1. BiFS [No. 156], 2D sheet, 1 layer: r2SCAN+rVV10 (remark: doubtful) ionization potential 7.32 eV
2. GaInN$_{3}$Sc [No. 164], Pb on the Sc site ($\mathrm{Pb_{Sc}}$), 1 in 8: DFT (r2SCAN) lattice constant a 3.186 Å, lattice constant c 15.46 Å, mean distance from the doped site to its 6 nearest neighbours 2.348 Å, change in volume per atom 1.803 %
3. ordered Sc$_{0.75}$In$_{0.25}$N [No. 139]: DFT (r2SCAN) calculated smallest direct gap 1.105 eV
4. CuMgPd$_{2}$, (110)-oriented film, about 11 Å thick, with Mn for the outermost Cu: hybrid DFT (HSE06) (remark: doubtful) spin polarisation near the Fermi level -10.20 %
5. GaSeZr [No. 129], P on the Se site ($\mathrm{P_{Se}}$), 1 in 8: hybrid DFT (HSE06) density of states within about 0.4 eV of the Fermi level 0.294 states/eV per atom
6. CoTa$_{2}$ [No. 140], Zr on the Ta site ($\mathrm{Zr_{Ta}}$), 1 in 16: hybrid DFT (HSE06) substitution energy 0.34 eV
7. MgZn2-type HfMn$_{2}$, Zr on the Hf site ($\mathrm{Zr_{Hf}}$), 1 in 12: PET-OMat-S (machine-learned potential) substitution energy 0.21 eV
8. B$_{4}$H$_{16}$LiY [No. 111], neutral F interstitial ($\mathrm{F_{i}}$), 44-atom cell: rMS-RPBEl net spin moment of the cell 0.998 μB, largest spin moment on one atom 0.051 μB